{"formula": "hexagonal NbSi2", "sg": "P6222", "case": "vacancy-assisted silver migration, Nb-site substitutional–vacancy pair, vacancy also on the Nb site", "xc": "PBEsol on r2SCAN geometries", "remark": "the same calculation in r2SCAN missed its lab check; an upper bound", "E_a for diffusion at constant c_v [eV]": 4.68}
{"formula": "single-layer SnS-type PbGeS2 with upper Ge/S and lower Pb/S atoms", "case": "fixed-lattice homogeneous switching, at the TS", "xc": "r2SCAN+rVV10", "remark": "not checked against measurements", "minimum bond length d(Pb–S) for Pb in 5-fold coordination [Å]": 2.62, "largest Pb–S interatomic distance for Pb with 5 neighbours [Å]": 3.01, "minimum bond length d(Ge–S) for Ge in 5-fold coordination [Å]": 2.36, "largest Ge–S interatomic distance for Ge with 5 neighbours [Å]": 3.26}
{"formula": "CH3CH(CH3)OH(ads) → CH3C(CH3)OH(ads) + H(ads) on Ru(0001) at a PhEt precoverage of 1.3 nm⁻²", "case": "1.59 nm² cell, PhEt: ethylbenzene", "xc": "optB88-vdW//rev-vdW-DF2", "remark": "the same calculation in rev-vdW-DF2 missed its lab check on clean surfaces' barriers; any barrier to entering the layer is left out", "TS energy vs. gas-phase reactant [eV]": -0.01}
{"formula": "trisilylamine adsorbed on bare monoclinic HfO2(001)", "case": "coverage 0.95 per nm², reacted: split into Si3NH8 (on Hf and O) and H (on Hf), 1 Si-H bond opened", "xc": "ωB97M-V//r2SCAN+rVV10", "remark": "not checked against measurements; the surface is metastable, as it has a lower form; other products may be lower", "adsorption energy of the reacted state relative to the gas-phase molecule (negative if exothermic) [eV]": -2.85}
{"formula": "interstitial-type O defect near the boundary of non-crystalline ZrO2 on non-crystalline Al2O3", "case": "a-Al2O3, 0.9 Å from interface 1, bonding 2 Al + 1 Zr (charge +2) / 3 Al (charge -2), E_F = E_v of a-ZrO2, vs. the O2 molecule", "xc": "HSE06", "remark": "one site in one model; the defect moves or rebonds away from this site; not checked against measurements", "formation energy (q = +2) [eV]": -2.23, "formation energy (q = 0) [eV]": 0.22}
{"formula": "SiO2(101) (α-cristobalite, 4.9 single silanols/nm²)", "case": "reaction O-Ta(NMe2)4* + H2 → O-TaH(NMe2)3* + HNMe2 (co-reactant's ligand exchange; following O-H* + Ta(NMe2)5 → O-Ta(NMe2)4* + HNMe2; the grafted Ta is bonded to one O of the surface), cell area 1.63 nm²", "xc": "HSE06-D3(BJ)//r2SCAN+rVV10", "E_LUMO of the reacted slab vs. vacuum (any gas-phase product removed) [eV]": -1.24}
{"formula": "amorphous Ga-Zn oxide (Ga:Zn = 1:2)", "case": "Zn atom (with a share of the trapped electrons; neighbours O at 1.96, 1.99 and 2.07 Å; nearest metal Ga at 2.55 Å; 1.65 Å from the defect) at an O vacancy (charge 0; the missing O was bonded to 1 Ga and 3 Zn; nearest metals Ga at 1.4 Å, Zn at 1.6 Å, Zn at 2.2 Å, Zn at 2.3 Å and Zn at 3.2 Å)", "xc": "HSE06 on r2SCAN geometries", "remark": "such values missed their lab check; a learned potential made the glass", "⁶⁷Zn quadrupolar coupling constant C_Q [MHz]": 10.1, "quadrupole asymmetry parameter η": 0.54}
{"formula": "an extra Cs atom in porous organosilicate glass (SiCOH) with two methyl groups to three Si", "case": "charge +1, mean over cells", "xc": "r2SCAN", "remark": "the glass is a bond-switching model", "atoms-in-molecules charge of Cs in the pre-migration state [e]": 0.94, "N↑ − N↓ in the initial state of migration [μ_B]": 0.0, "minimum Cs–neighbour separation at the beginning of the migration path [Å]": 3.11, "strain energy of the amorphous host at the initial state of the hop [eV]": 0.25}
{"formula": "w-AlN with 6.25% Hf and 2.08% compensating vacancies on the cation sublattice", "case": "(0001)-oriented film at -1% biaxial strain, single Al44Hf3N48 special quasirandom structure, lowest unconstrained polarization-switching path found for 48 formula units", "xc": "HSE06 on r2SCAN+rVV10 geometries", "theoretical electronic band gap (at the transition state) [eV]": 3.84}
{"formula": "amorphous Al2O3 on amorphous SiO2", "case": "Al atom (bonded to 5 O at 1.77 to 2.09 Å; 4.6 Å from the defect's centre; 1.8 Å into the amorphous Al2O3 from the interface) at interstitial H (charge +1; 0.1 Å into the amorphous Al2O3 from the interface) in a stack", "xc": "r2SCAN ΔSCF on HSE06 geometries", "remark": "atoms' shifts narrowly missed their lab check; one small model of the interface; includes a wider rearrangement of the stack; the frozen core made Al's shifts 12% off in test molecules", "Al 2p core-level shift relative to the same atom in the defect-free structure [eV]": 0.60}
{"formula": "cubic Al8SbAs7", "sg": "F-43m", "case": "cobalt interstitial (Co(i)), atomically ordered alloy, each species in equilibrium with its pure elemental phase", "xc": "r2SCAN with HSE06 band edges", "remark": "a lower state may be missing; not checked against measurements", "defect formation energy at mid-gap [eV]": 1.39, "favoured charge state with the Fermi energy at the middle of the band gap [e]": 1}
{"formula": "H-terminated Ge(111) (one H per surface Ge atom)", "case": "etch step (*Ge)SiBr3 + HF(g) + H2O(g) → *GeH + H2O(g) + SiBr3F(g) (HF breaking the last Si-Ge back bond, with H2O as the proton's relay), cell area 1.25 nm²", "xc": "r2SCAN+rVV10", "remark": "this method missed its lab check on barriers; a higher saddle may lie on the way; the saddle covers only a later part of the step; the saddle covers only part of the step", "reverse barrier from the adsorbed products [eV]": 2.00}